{"compound": "zinc-blende BN", "system": "B_{i}, charge state +1, D2d symmetry", "method": "RPBE at r2SCAN's lattice", "mean B–N distance (defect B to 2 N neighbours) [Å]": 1.429}